{"formula": "an isolated pair of neutral Ba and Lu atoms", "case": "lowest electronic state found, relative to the separate atoms", "xc": "scalar-relativistic r²SCAN", "remark": "not checked against measurements", "pair potential V(r) at r = 0.9 Å [eV]": 466.4, "pair potential V(r) at r = 1 Å [eV]": 299.1, "pair potential V(r) at r = 1.1 Å [eV]": 195.5, "pair potential V(r) at r = 1.2 Å [eV]": 130.4, "pair potential V(r) at r = 1.3 Å [eV]": 87.99, "pair potential V(r) at r = 1.4 Å [eV]": 59.66}
{"formula": "an isolated pair of neutral Ne and Nb atoms", "case": "lowest electronic state found, relative to the separate atoms", "xc": "scalar-relativistic CCSD(T)", "remark": "not checked against measurements", "pair potential V(r) at r = 0.3 Å [eV]": 3180.0, "pair potential V(r) at r = 0.35 Å [eV]": 2166.7, "pair potential V(r) at r = 0.4 Å [eV]": 1538.0, "pair potential V(r) at r = 0.45 Å [eV]": 1128.6, "pair potential V(r) at r = 0.5 Å [eV]": 843.8, "pair potential V(r) at r = 0.6 Å [eV]": 471.8}
{"formula": "isolated neutral K–Ta atom pair", "case": "lowest electronic state found, relative to the separate atoms", "xc": "scalar-relativistic PBE0", "remark": "not checked against measurements; lacks spin-orbit coupling, which matters here", "pair potential V(r) at r = 2.8 Å [eV]": -0.532}
{"formula": "isolated neutral Zr–Ag atom pair", "case": "lowest electronic state found, relative to the separate atoms", "xc": "scalar-relativistic MP2", "remark": "not checked against measurements", "pair potential V(r) at r = 1.5 Å [eV]": 21.45, "pair potential V(r) at r = 1.6 Å [eV]": 13.60, "pair potential V(r) at r = 1.8 Å [eV]": 5.102, "pair potential V(r) at r = 2 Å [eV]": 1.290, "pair potential V(r) at r = 2.2 Å [eV]": -0.521, "pair potential V(r) at r = 2.4 Å [eV]": -1.357}
{"formula": "isolated neutral Li–Ba atom pair", "case": "lowest electronic state found, relative to the separate atoms", "xc": "scalar-relativistic MP2", "remark": "not checked against measurements", "pair potential V(r) at r = 0.1 Å [eV]": 11101.1, "pair potential V(r) at r = 0.125 Å [eV]": 7686.0, "pair potential V(r) at r = 0.15 Å [eV]": 5626.4, "pair potential V(r) at r = 0.2 Å [eV]": 3323.1, "pair potential V(r) at r = 0.25 Å [eV]": 2096.5, "pair potential V(r) at r = 0.3 Å [eV]": 1391.5}
{"formula": "an isolated pair of neutral Cr and Ba atoms", "case": "lowest electronic state found, relative to the separate atoms", "xc": "scalar-relativistic Hartree-Fock", "remark": "not checked against measurements", "pair potential V(r) at r = 1.3 Å [eV]": 53.45, "pair potential V(r) at r = 1.4 Å [eV]": 37.19, "pair potential V(r) at r = 1.5 Å [eV]": 26.46, "pair potential V(r) at r = 1.6 Å [eV]": 19.20, "pair potential V(r) at r = 1.8 Å [eV]": 10.40, "pair potential V(r) at r = 2 Å [eV]": 5.909}
{"formula": "isolated neutral Xe–Cs atom pair", "case": "lowest electronic state found, relative to the separate atoms", "xc": "scalar-relativistic PBE0", "remark": "not checked against measurements", "pair potential V(r) at r = 0.8 Å [eV]": 826.4, "pair potential V(r) at r = 0.9 Å [eV]": 539.4, "pair potential V(r) at r = 1 Å [eV]": 360.4, "pair potential V(r) at r = 1.1 Å [eV]": 249.9, "pair potential V(r) at r = 1.2 Å [eV]": 178.2, "pair potential V(r) at r = 1.3 Å [eV]": 129.6}
{"formula": "an isolated pair of neutral Fe and Br atoms", "case": "lowest electronic state found, relative to the separate atoms", "xc": "scalar-relativistic ωB97M-V", "remark": "not checked against measurements", "pair potential V(r) at r = 2 Å [eV]": -2.492}
{"formula": "isolated neutral Mg–Xe atom pair", "case": "lowest electronic state found, relative to the separate atoms", "xc": "scalar-relativistic MP2", "remark": "not checked against measurements", "pair potential V(r) at r = 0.2 Å [eV]": 11287.4, "pair potential V(r) at r = 0.25 Å [eV]": 6969.5, "pair potential V(r) at r = 0.3 Å [eV]": 4646.9, "pair potential V(r) at r = 0.35 Å [eV]": 3234.5, "pair potential V(r) at r = 0.4 Å [eV]": 2290.4, "pair potential V(r) at r = 0.45 Å [eV]": 1661.3}
{"formula": "an isolated pair of neutral Cu and Re atoms", "case": "lowest electronic state found, relative to the separate atoms", "xc": "scalar-relativistic Hartree-Fock", "remark": "not checked against measurements; lacks spin-orbit coupling, which matters here", "pair potential V(r) at r = 1 Å [eV]": 152.2, "pair potential V(r) at r = 1.1 Å [eV]": 95.39, "pair potential V(r) at r = 1.2 Å [eV]": 61.43, "pair potential V(r) at r = 1.3 Å [eV]": 40.40, "pair potential V(r) at r = 1.4 Å [eV]": 27.39, "pair potential V(r) at r = 1.5 Å [eV]": 18.28}
{"formula": "isolated neutral C–Hf atom pair", "case": "lowest electronic state found, relative to the separate atoms", "xc": "scalar-relativistic CCSD(T)", "remark": "not checked against measurements; lacks spin-orbit coupling, which matters here; less sure, as one determinant describes the pair poorly", "pair potential V(r) at r = 1.1 Å [eV]": 21.91}
{"formula": "isolated neutral Si–I atom pair", "case": "lowest electronic state found, relative to the separate atoms", "xc": "scalar-relativistic PBE0", "remark": "not checked against measurements", "pair potential V(r) at r = 2 Å [eV]": -1.282, "pair potential V(r) at r = 2.2 Å [eV]": -2.873}
{"formula": "isolated neutral He–Ta atom pair", "case": "lowest electronic state found, relative to the separate atoms", "xc": "scalar-relativistic PBE0", "remark": "not checked against measurements; lacks spin-orbit coupling, which matters here", "pair potential V(r) at r = 3.25 Å [eV]": 0.033}
{"formula": "isolated neutral S–Fe atom pair", "case": "lowest electronic state found, relative to the separate atoms", "xc": "scalar-relativistic LDA", "remark": "not checked against measurements", "pair potential V(r) at r = 0.5 Å [eV]": 814.1, "pair potential V(r) at r = 0.6 Å [eV]": 470.8, "pair potential V(r) at r = 0.7 Å [eV]": 273.6, "pair potential V(r) at r = 0.8 Å [eV]": 153.4, "pair potential V(r) at r = 0.9 Å [eV]": 87.77, "pair potential V(r) at r = 1 Å [eV]": 52.24}
{"formula": "an isolated pair of neutral O and W atoms", "case": "lowest electronic state found, relative to the separate atoms", "xc": "scalar-relativistic r²SCAN", "remark": "not checked against measurements", "pair potential V(r) at r = 0.5 Å [eV]": 865.5, "pair potential V(r) at r = 0.6 Å [eV]": 471.0, "pair potential V(r) at r = 0.7 Å [eV]": 260.2}
{"formula": "isolated neutral Ru–Au atom pair", "case": "lowest electronic state found, relative to the separate atoms", "xc": "scalar-relativistic LDA", "remark": "not checked against measurements", "pair potential V(r) at r = 0.9 Å [eV]": 424.0, "pair potential V(r) at r = 1 Å [eV]": 257.7, "pair potential V(r) at r = 1.1 Å [eV]": 159.4, "pair potential V(r) at r = 1.2 Å [eV]": 99.83, "pair potential V(r) at r = 1.3 Å [eV]": 62.74, "pair potential V(r) at r = 1.4 Å [eV]": 38.91}
{"formula": "isolated neutral Li–Al atom pair", "case": "lowest electronic state found, relative to the separate atoms", "xc": "scalar-relativistic ωB97M-V", "remark": "not checked against measurements", "pair potential V(r) at r = 2 Å [eV]": 0.243, "pair potential V(r) at r = 2.2 Å [eV]": -0.337}
{"formula": "isolated neutral P–Sc atom pair", "case": "lowest electronic state found, relative to the separate atoms", "xc": "scalar-relativistic Hartree-Fock", "remark": "not checked against measurements", "pair potential V(r) at r = 1.6 Å [eV]": 7.084, "pair potential V(r) at r = 1.8 Å [eV]": 2.927, "pair potential V(r) at r = 2 Å [eV]": 0.933}
{"formula": "isolated neutral V–Ni atom pair", "case": "lowest electronic state found, relative to the separate atoms", "xc": "scalar-relativistic ωB97M-V", "remark": "not checked against measurements", "pair potential V(r) at r = 0.2 Å [eV]": 11730.9, "pair potential V(r) at r = 0.25 Å [eV]": 7115.2, "pair potential V(r) at r = 0.3 Å [eV]": 4567.2, "pair potential V(r) at r = 0.35 Å [eV]": 3095.4, "pair potential V(r) at r = 0.4 Å [eV]": 2196.1, "pair potential V(r) at r = 0.45 Å [eV]": 1575.7}
{"formula": "an isolated pair of neutral Be and Zr atoms", "case": "lowest electronic state found, relative to the separate atoms", "xc": "scalar-relativistic Hartree-Fock", "remark": "not checked against measurements", "pair potential V(r) at r = 0.1 Å [eV]": 10967.2, "pair potential V(r) at r = 0.125 Å [eV]": 7567.9, "pair potential V(r) at r = 0.15 Å [eV]": 5468.4, "pair potential V(r) at r = 0.2 Å [eV]": 3177.8, "pair potential V(r) at r = 0.25 Å [eV]": 2061.6, "pair potential V(r) at r = 0.3 Å [eV]": 1423.8}
{"formula": "isolated neutral Rb–Tc atom pair", "case": "lowest electronic state found, relative to the separate atoms", "xc": "scalar-relativistic PBE0", "remark": "not checked against measurements", "pair potential V(r) at r = 1.4 Å [eV]": 34.66, "pair potential V(r) at r = 1.5 Å [eV]": 22.69, "pair potential V(r) at r = 1.6 Å [eV]": 14.62, "pair potential V(r) at r = 1.8 Å [eV]": 5.888, "pair potential V(r) at r = 2 Å [eV]": 2.461, "pair potential V(r) at r = 2.2 Å [eV]": 1.147}
{"formula": "an isolated pair of neutral Ar and Fe atoms", "case": "lowest electronic state found, relative to the separate atoms", "xc": "scalar-relativistic LDA", "remark": "not checked against measurements", "pair potential V(r) at r = 3 Å [eV]": -0.069}
{"formula": "an isolated pair of neutral Cl and Hf atoms", "case": "lowest electronic state found, relative to the separate atoms", "xc": "scalar-relativistic CCSD(T)", "remark": "not checked against measurements; lacks spin-orbit coupling, which matters here", "pair potential V(r) at r = 1 Å [eV]": 130.0, "pair potential V(r) at r = 1.1 Å [eV]": 84.22, "pair potential V(r) at r = 1.2 Å [eV]": 55.33, "pair potential V(r) at r = 1.3 Å [eV]": 35.21, "pair potential V(r) at r = 1.4 Å [eV]": 21.78, "pair potential V(r) at r = 1.5 Å [eV]": 12.63}
{"formula": "isolated neutral Li–I atom pair", "case": "lowest electronic state found, relative to the separate atoms", "xc": "scalar-relativistic ωB97M-V", "remark": "not checked against measurements", "pair potential V(r) at r = 0.1 Å [eV]": 10568.8, "pair potential V(r) at r = 0.125 Å [eV]": 7309.9, "pair potential V(r) at r = 0.15 Å [eV]": 5347.6, "pair potential V(r) at r = 0.2 Å [eV]": 3178.0, "pair potential V(r) at r = 0.25 Å [eV]": 2021.4, "pair potential V(r) at r = 0.3 Å [eV]": 1341.5}
{"formula": "isolated neutral Ga–Tl atom pair", "case": "lowest electronic state found, relative to the separate atoms", "xc": "scalar-relativistic MP2", "remark": "not checked against measurements; lacks spin-orbit coupling, which matters here", "pair potential V(r) at r = 1.1 Å [eV]": 132.8, "pair potential V(r) at r = 1.2 Å [eV]": 83.59, "pair potential V(r) at r = 1.3 Å [eV]": 53.02, "pair potential V(r) at r = 1.4 Å [eV]": 33.76, "pair potential V(r) at r = 1.5 Å [eV]": 21.45, "pair potential V(r) at r = 1.6 Å [eV]": 13.52}
{"formula": "an isolated pair of neutral Cu and Ba atoms", "case": "lowest electronic state found, relative to the separate atoms", "xc": "scalar-relativistic PBE0", "remark": "not checked against measurements", "pair potential V(r) at r = 0.7 Å [eV]": 737.4, "pair potential V(r) at r = 0.8 Å [eV]": 439.1, "pair potential V(r) at r = 0.9 Å [eV]": 262.2, "pair potential V(r) at r = 1 Å [eV]": 159.6, "pair potential V(r) at r = 1.1 Å [eV]": 99.73, "pair potential V(r) at r = 1.2 Å [eV]": 63.73}
{"formula": "isolated neutral Nb–I atom pair", "case": "lowest electronic state found, relative to the separate atoms", "xc": "scalar-relativistic LDA", "remark": "not checked against measurements", "pair potential V(r) at r = 2.4 Å [eV]": -3.818}
{"formula": "isolated neutral N–Ni atom pair", "case": "lowest electronic state found, relative to the separate atoms", "xc": "scalar-relativistic ωB97M-V", "remark": "not checked against measurements", "pair potential V(r) at r = 0.125 Å [eV]": 9503.5, "pair potential V(r) at r = 0.15 Å [eV]": 6877.7, "pair potential V(r) at r = 0.2 Å [eV]": 3898.3, "pair potential V(r) at r = 0.25 Å [eV]": 2402.6, "pair potential V(r) at r = 0.3 Å [eV]": 1588.7, "pair potential V(r) at r = 0.35 Å [eV]": 1106.2}
{"formula": "isolated neutral As–I atom pair", "case": "lowest electronic state found, relative to the separate atoms", "xc": "scalar-relativistic CCSD(T)", "remark": "not checked against measurements", "pair potential V(r) at r = 2.4 Å [eV]": -2.065}
{"formula": "isolated neutral Se–Te atom pair", "case": "lowest electronic state found, relative to the separate atoms", "xc": "scalar-relativistic r²SCAN", "remark": "not checked against measurements", "pair potential V(r) at r = 0.3 Å [eV]": 10459.2, "pair potential V(r) at r = 0.35 Å [eV]": 7108.3, "pair potential V(r) at r = 0.4 Å [eV]": 4995.2, "pair potential V(r) at r = 0.45 Å [eV]": 3516.3, "pair potential V(r) at r = 0.5 Å [eV]": 2550.8, "pair potential V(r) at r = 0.6 Å [eV]": 1449.6}
{"formula": "isolated neutral Kr–Pt atom pair", "case": "lowest electronic state found, relative to the separate atoms", "xc": "scalar-relativistic ωB97M-V", "remark": "not checked against measurements; lacks spin-orbit coupling, which matters here", "pair potential V(r) at r = 1.8 Å [eV]": 5.060, "pair potential V(r) at r = 2 Å [eV]": 1.387, "pair potential V(r) at r = 2.2 Å [eV]": 0.139, "pair potential V(r) at r = 2.4 Å [eV]": -0.157, "pair potential V(r) at r = 2.6 Å [eV]": -0.133}
{"formula": "isolated neutral Cs–Ir atom pair", "case": "lowest electronic state found, relative to the separate atoms", "xc": "scalar-relativistic LDA", "remark": "not checked against measurements", "pair potential V(r) at r = 0.9 Å [eV]": 525.9, "pair potential V(r) at r = 1 Å [eV]": 329.1, "pair potential V(r) at r = 1.1 Å [eV]": 206.3}